Computed values

formula & space group & case & functional & remark & result \\
\hline
MoC & P-6m2 & Si migration by the vacancy mechanism, on Mo's site, paired with a vacancy of Mo & optB86b-vdW on r2SCAN geometries & the same calculation in r2SCAN missed its lab check & extrinsic diffusion activation energy (fixed vacancy concentration) 2.15 eV \\
clean monoclinic HfO$_2$(-111) slab & - & C atom (bonded to 3 F and C) of intact adsorbed CF3COOH, coverage 0.76 per nm² & r2SCAN on r2SCAN+rVV10 geometries & at best metastable, as a reacted form is lower; a bond of the surface opens & ground-state Bader charge of C 1.89 e; Bader charge of C with the core hole (hole charge included) 0.94 e; adsorbate Bader electron gain in the core-hole state (overstates charge transfer) 0.23 \\
non-crystalline Na$_2$Si$_2$O$_5$ & - & one triplet O2 molecule, at one cell's lowest site, centred 2.37 Å from the nearest atom of the undisturbed glass, closest contact O to Na 2.58 Å, at rest & r2SCAN+rVV10 & a learned potential made the glass; bonds of the glass change; the search can miss sites where the gas takes an electron or reacts & sum of the net Bader charges of the molecule's atoms -0.08 e; molecular spin moment ratio μ$_{mol}$/μ$_{free}$ 0.98; intramolecular bond distance 1.228 angstrom; max. atomic displ. (host atoms) 0.60 angstrom; host strain energy 0.06 eV \\
amorphous InZnO_x (In/Zn = 1/5) & - & O atom (bonded to 4 Zn at 1.95 to 2.07 Å), defect-free, quenched sample 6 & HSE06 on r2SCAN geometries & such values missed their lab check; a learned potential made the glass & ¹⁷O C_Q -4.39 MHz \\
monoclinic ZrO$_2$ & - & Fe dopant on a Zr site (Fe$_{Zr}$), charge -2, spin 2, about C1 symmetry, nucleus: O with 2 Zr at 2.00 to 2.03 Å and 1 Fe at 2.15 Å, 2.15 Å from the atom with the most spin & DD-PBE0 on HSE06 geometries & - & Fermi contact hyperfine coupling a$_{iso}$ of ¹⁷O -9.08 MHz; ¹⁷O dipolar hyperfine coupling T (A∥ = a$_{iso}$ + 2T) -1.99 MHz; eQV_zz/h at the ¹⁷O nucleus -0.39 MHz; site spin magnetisation (Voronoi-cell integration) 0.052 electrons \\
gas-phase reactant complex of Hf(N(CH$_3$)$_2$)4 + H$_2$O$_2$ -> Hf(N(CH$_3$)$_2$)3(OOH) + HN(CH$_3$)$_2$ (protolysis) & - & singlet & PBE0-D3(BJ)//ωB97X-D3(BJ) & not checked against measurements & relative enthalpy at 298 K (vs. separated reactants) -48.9 kJ/mol \\
theta-Al$_2$O$_3$ & - & Mg–Mg defect pair (Mg$_{Al}$–Mg$_{Al}$), in its lowest form at each charge & DD-r2SCAN & the pair may not be bound; the supercell may bias an open shell's anisotropy; not checked against measurements & change in formation energy per unit tensile biaxial strain in the (001) plane for charge state -1 with the Fermi level at the valence band maximum -263 meV/%; formation energy strain slope, uniaxial tension ∥ [100], q = -1, E$_F$ − E$_{VBM}$ = 0 -52 meV/% \\
(111) face of bare platinum & - & ordered monolayer of the amine C6H7N (R-NH2 → RNH2*, R = phenyl), 4.28 molecules per nm², 2 per cell & optB88-vdW on rev-vdW-DF2 geometries & not checked against measurements; not every molecule is bonded to the surface & average reaction energy per adsorbate (uncoated surface and gas as reference, negative = favourable) -1.33 eV \\